Calculated properties

| formula | symmetry | system | theory | remark | result |
|---|---|---|---|---|---|
| tetragonal Zr3Pt5 | P4/mmm, #123 | scandium on the zirconium site (14-fold site), 1 of 12 replaced | PBEsol | doubtful | substitution energy -0.08 eV |
| tetragonal V4AgTe8 | I-4m2, #119 | neutral interstitial vanadium, calculated in a cell of 26 atoms | PBEsol+DMFT | - | largest local d moment surviving at long times in the paramagnet 2.893 μB; largest unscreened (instantaneous) d-shell local moment 3.112 μB |
| monoclinic BiMnSe3(010) surface | P2_1/m, #11 | film 3.6 angstroms in thickness | PBEsol | - | highest spin magnetic moment among all atomic sites 3.432 μB |
| tetragonal TaV2W3 | P4/mmm, #123 | niobium on the tungsten site (next to 8 V and 6 W), 1 of 12 replaced | AM05 | doubtful: it includes the strain energy of another functional's geometry | substitution energy 0.24 eV |
| tetragonal Fe9PtNi2 | P4/mmm, #123 | neutral iron-site vacancy (next to 9 Fe, 2 Ni and 2 Pt), calculated in a cell of 24 atoms | vdW-DF2 | - | N(E) within ~0.4 eV of E_F 1.174 states/eV per atom; spin polarization near E_F -30.47 %; total spin moment m_s of the cell 45.81 μB; highest spin magnetic moment among all atomic sites 2.591 μB |
| triclinic Sr3Pt4Ga7 | P-1, #2 | neutral gallium-site vacancy (5-fold site), calculated in a cell of 28 atoms | HSE06 | - | N(E) within ~0.4 eV of E_F 0.348 states/eV per atom |
| orthorhombic Zr3FeN | Cmcm, #63 | - | SG4 | - | N(E) within ~0.2 eV of E_F 0.775 states/eV per atom |
| trigonal In2AlN3(10-10) surface | P-3m1, #164 | film 13.6 angstroms in thickness | HISS | doubtful | WF 5.21 eV |
| tetragonal Li4SO | P4/mmm, #123 | - | GW (G₀W₀@PBE) | - | calculated energy band gap 4.65 eV |
| rhombohedral RbNbCl6(11-20) surface | R-3, #148 | film 14.1 angstroms in thickness | LDA | - | electron affinity χ 5.51 eV |
| tetragonal FeCo4Al3 | P4/mmm, #123 | - | r2SCAN | - | min. optical phonon freq. at Γ (imag. as negative) 127.5 1/cm |
| trigonal Hf2S3Se | P3m1, #156 | - | HSE06+D3(BJ) | - | calculated largest eigenvalue gap in the neighborhood of the Fermi level 1.328 eV; calculated electronic gap between occupied and empty levels 1.328 eV |
| Ti4Ir3 | - | (10-10) film, ~13 Å thick, outermost Ti replaced by Zr | HISS | - | calculated energy band gap 0.00 eV |
| triclinic BaCu8P4(100) surface | P-1, #2 | film 5.0 angstroms in thickness | r2SCAN | - | WF 4.70 eV |
| monoclinic Sc2Mo2Cr7Co | P2_1, #4 | mid pair | HSEsol | - | N(E) within ~0.4 eV of E_F 0.608 states/eV per atom |
| orthorhombic ZrPtSi2(001) surface | Cmcm, #63 | film 5.9 angstroms in thickness | HISS | - | calculated energy band gap 0.00 eV |